Computed values

Compound  Symmetry  Case  Functional  Remark  Result
Au3Lu  Pmmn  -  WC  -  volume 18.7 Å³/atom
stannite-type Cu2S4SnZn  -  Mn substitutional on Cu (MnCu), x_Mn = 25%  AK13  doubtful: the moment doesn't fit the electron count, so bands are partly filled on this k-mesh  net spin moment of the cell 4.204 μB; largest spin moment on one atom 4.387 μB
CoMo4Nb5  P4/mmm  -  PBEsol  without LO-TO splitting  highest zone-center phonon 254 cm-1
Al4CN2S  I-42m  -  PET-OMat-S (machine-learned potential)  -  volume 12.9 Å³/atom
Bi5Sr8Zn  I-4  neutral antisite Zn on the Bi sublattice (ZnBi) (site 1 of 2), periodic cell with 28 atoms  HSE06  -  density of states within about 0.4 eV of the Fermi level 0.513 states/eV per atom
BaIr4La8  C2/m  (110)-oriented surface, 12.3 Å thick  MACE-MPA-0 (machine-learned potential)  -  surface energy 0.69 J/m2
AsIn3S3  Cm  (010)-oriented surface, 6.1 Å thick  r2SCAN  -  ionization potential 5.72 eV
body-centered tetragonal In  -  Bi at a substitutional site (BiIn), 1 in every 32 substituted  PBEsol  -  substitution energy 0.08 eV
Ti3Ta3Ge4  C2  neutral Ge-on-Ta antisite (6-fold site), 30-atom cell  r2SCAN  -  mean outward shift of the defect site's first shell of neighbours 0.049 Å; largest shift of a host atom 0.147 Å
GaAsS3Se  P1  neutral He interstitial, 36-atom cell, from the pure elements  PBEsol  -  formation energy 0.55 eV
YNi6Ge6  P6/mmm  (10-11) surface, 11.5 Å film  HSE06  -  calculated band gap 0.00 eV
GaLaPd2  R-3m  (11-20)-oriented surface, 13.1 Å thick  r2SCAN  -  density of states within about 0.2 eV of the Fermi level 0.574 states/eV per atom
Br3NbTe  P2/c  As substitutional on Te (AsTe), 1 in every 8 substituted  r²SCAN+D3(BJ)  -  substitution energy 0.66 eV
Al3Cu2Ni2  R3m  (11-20)-oriented surface, 6.7 Å thick  HSE06  -  calculated band gap 0.00 eV
Ge4Ru2Y3  C2/m  (010)-oriented surface, 8.6 Å thick  r2SCAN  -  density of states within about 0.2 eV of the Fermi level 0.600 states/eV per atom
ordered Hf0.75Zr0.25MoSi  Pm  -  r2SCAN  -  volume 16.6 Å³/atom